ordered AlP0.4As0.6 (space group #8) | GGA-PBE (remark: doubtful) | mean electron effective mass: 0.35 m_e
TiSi2, (001) slab, thickness ~11 Å, Ta replacing the outermost Ti atoms | GGA-PBEsol | density of states within about 0.2 eV of the Fermi level: 0.718 states/eV per atom
Ag2PdSn(100) surface (space group #59), 4.6 Å slab | LDA | calculated band gap: 0.00 eV
SrCaTi2O6 (space group I-42m), (100) surface, 10.8 Å film | rigid-ion Morse (force field) | surface energy: 1.58 J/m2
RhAl3 (space group #123) | GGA-PBEsol | density of states within about 0.2 eV of the Fermi level: 0.394 states/eV per atom | mean Fermi velocity: 7.196 10⁵ m/s
Ti2NbAl5 (space group Pmm2), neutral Al vacancy (site 5 of 5), under -3% of biaxial strain in the (100) plane ({100} on the underlying tetragonal axes), 32-atom cell | GGA-PBE | mean outward shift of the defect site's first shell of neighbours: -0.020 Å | largest shift of a host atom: 0.088 Å
Sc3AlO6 (space group #146) | GGA-PBEsol | transverse speed of sound in a polycrystal: 4.799 km/s | elastic Debye temperature: 723.9 K
TaHfSe4 (space group P-6m2), I substituting for Se (next to 3 Hf), 1 in 16 | GGA-PBE (remark: doubtful: it includes the strain energy of another functional's geometry) | substitution energy: -0.15 eV
kyanite (Al2SiO5) (space group P-1), neutral Si vacancy (site 2 of 2), 32-atom cell | HSE06@PBE | calculated widest gap near the Fermi level: 4.096 eV | calculated gap between filled and empty levels: 1.592 eV | net spin moment of the cell: 4 μB | largest spin moment on one atom: 0.527 μB; vs lab value: undoped Al2SiO5 (kyanite, P-1): band gap = 9.4 eV (300 K, normal-incidence specular reflectance)
Ru2P (space group Pnma) | GGA-PBE | density of states within about 0.4 eV of the Fermi level: 0.897 states/eV per atom
2H-WTe2, ultrathin sheet, number of layers: 3 | GGA-PBE | ionization energy: 4.69 eV
Cs2IrCl6(111) surface (space group #225), 5.8 Å slab | GGA-PBE | net magnetic moment: 0.11 μB/atom
tetragonal WSi2 (space group #139) | GGA-PBEsol | formation energy: -0.45 eV/atom; vs lab value: formation enthalpy = -22 kcal/mol (C11 tetragonal)
Cd2HgS2Te (space group P3m1), (11-20) surface, 6.4 Å film | GGA-PBEsol | electron affinity: 4.28 eV
Sc2GaAlO6 (space group #8), Mg at the Sc position (Mg_Sc) (4-fold site), dopant: Mg, 12.5% | B3LYP | calculated widest gap near the Fermi level: 3.051 eV | calculated gap between filled and empty levels: 1.850 eV | net spin moment of the cell: 1 μB | largest spin moment on one atom: 0.744 μB
SnSi11 (space group #156), P at the Si position (P_Si) (site 7 of 11), on 1 of 44 sublattice sites | r²SCAN (remark: doubtful) | net spin moment of the cell: 0.335 μB | largest spin moment on one atom: 0.016 μB